{"formula": "Rb2SiSb2", "sg": "Ibam", "xc": "hybrid DFT (HSE06)", "calculated band gap E_g [eV]": 1.16}
{"formula": "Ag24RuSb7O32", "sg": "C2", "xc": "DFT (r2SCAN)", "formation energy [eV/atom]": -0.74}
{"formula": "V3InHg2Ag2O12 (010) surface", "sg": "Cc, No. 9", "xc": "DFT (r2SCAN)", "valence band maximum below the vacuum level [eV]": 6.60}
{"formula": "Na2LaO5P", "sg": "Pna21, No. 33", "xc": "DFT-PBEsol", "net spin moment [μB/atom]": 0.00}
{"formula": "Ni9O14", "sg": "P-1, No. 2", "xc": "r²SCAN+U", "energy to create one oxygen vacancy on a crystal facet [eV]": 0.19}
{"formula": "ordered Mg0.25Hg0.25Zn0.5Te", "sg": "I-42m, No. 121", "xc": "the study of doping limits (r²SCAN+rVV10, against HSE06's band edges)", "p-type dopability limit above the valence band edge [eV]": -0.14, "n-type doping limit below the conduction band minimum [eV]": 0.50}
{"formula": "CoLa2N2", "sg": "I4/mmm, No. 139", "xc": "DFT (r2SCAN)", "remark": "the magnetic order is undecided", "largest site-resolved magnetic moment [Bohr magnetons]": 1.50, "magnetization [T]": 0.00, "magnitude of the spin polarization at the Fermi level [%]": 0.00, "energy change from FM to the most stable non-FM ordering [meV per magnetic atom]": -1}
{"formula": "NiCo3As12", "sg": "R-3, No. 148", "xc": "DFT (r2SCAN)", "average volume per atom [Å^3/atom]": 17.4}
{"formula": "RuFe23TeS47", "sg": "Pm, No. 6", "xc": "DFT (r2SCAN)", "average volume per atom [Å^3/atom]": 13.8}
{"formula": "BaMn2Bi2", "sg": "I4/mmm", "case": "elements: metals", "xc": "r²SCAN+rVV10", "remark": "another defect is cheaper", "lowest antisite pair formation energy [eV]": 3.79}
{"formula": "wurtzite MgTe", "sg": "P63mc, No. 186", "case": "Sb substitutional on Te", "xc": "r²SCAN+rVV10, against HSE06's band edges", "donor level below the CBM [eV]": 2.77, "acceptor ionization energy [eV]": 1.16, "ionization energy of the deepest defect level, measured from the nearer band edge [eV]": 1.16, "peak position of the acceptor luminescence band [eV]": 1.81, "classical carrier capture barrier ΔE_b [eV]": 2.05}
{"formula": "SnHg6As2S2F6", "sg": "P3m1, No. 156", "case": "F vacancy defect", "xc": "the study of a defect in HSE06 (with r²SCAN+rVV10's lattice and size correction)", "E_C − E_D (HSE06) [eV]": 1.36, "defect acceptor ionization energy E_A − E_V calculated with HSE06 [eV]": 1.52, "depth of the deepest CTL from the closest band edge (HSE06 hybrid functional) [eV]": 1.30}